DFT results

| Compound | Symmetry | Case | Theory | Remark | Result |
|---|---|---|---|---|---|
| orthorhombic ZrTi2Ir | Ama2 | - | PET-OMat-S (machine-learned potential) | doubtful: the cell and its end members may not have kept one structure | energy of mixing from Ti3Ir and Zr3Ir in the Pm-3n structure 36.86 meV/atom |
| tetragonal ordered Ba0.5Sr0.5 (110) | I41/amd | 10.1-Å-thick slab | WC | - | work function 0.90 eV |
| tetragonal Zr5Ru | P4/mmm | Y-on-Zr substitution (YZr) (site 3 of 3), 1 out of 20 | GGA-PBEsol | - | substitution energy 0.52 eV |
| tetragonal V3Fe2 (110) | P4/mmm | 6.1-Å-thick slab | r²SCAN | doubtful | density of states within about 0.2 eV of the Fermi level 0.828 states/eV per atom; spin polarisation near the Fermi level -5.54 %; largest spin moment on one atom 2.049 μB |
| YAuOSe | Cmme | H substituting for O, 1 in 8 | HSE | doubtful: it includes the strain energy of another functional's geometry | substitution energy 5.16 eV |
| PbFCl-type BaFI (100) | - | 13.8-Å-thick slab | GGA-PBEsol | - | ionization energy 5.18 eV |
| tetragonal YGeS (100) | P4/nmm | 11.2-Å-thick slab | GGA-PBEsol | - | theoretical band gap 0.00 eV |
| tetragonal ordered Ge0.5Si0.5O2 (001) | P-421m | 16.7-Å-thick slab | r²SCAN | - | ionization energy 6.63 eV |